Calculated properties

Hf3SiO in Cmcm, under 3 GPa | PET-MAD-S 1.6 (machine-learned potential) | average volume per atom: 15 Å3/atom
ordered Ge1.5Sn0.5C3 in R3m | vdW-DF-cx | density of states N(E) averaged over approximately E_F ± 0.2 eV: 0.124 states/eV per atom
BaZnSb2 in P4/nmm, +1.6% (001) biaxial strain | r2SCAN+SOC | strain-induced change in total energy: 4.119 meV/atom | mean biaxial stress (tension positive): 1.344 GPa
BaScAuTe3 in Cmcm, -1.6% (001) biaxial strain | r2SCAN | calculated lowest direct bandgap: 0.690 eV
CrMn2Pd in Fm-3m | MS-B86bl | average volume per atom: 16 Å3/atom
PdNiSn2 in P4mm, biaxially strained by +4.5% in the (001) plane, cell otherwise fixed | v2-sregTM | density of states N(E) averaged over approximately E_F ± 0.2 eV: 0.462 states/eV per atom | average Fermi velocity: 5.347 10⁵ m/s
Cr3Ni in Pm-3n | PET-OMat-S (machine-learned potential) | bulk elastic modulus: 215 GPa
K2TiN2 in P-3m1, -1.2% biaxial strain in the (0001) plane | r2SCAN+rVV10 | density of states N(E) averaged over approximately E_F ± 0.2 eV: 0.433 states/eV per atom | strain-induced change in total energy: 3.294 meV/atom | mean biaxial stress (tension positive): -2.390 GPa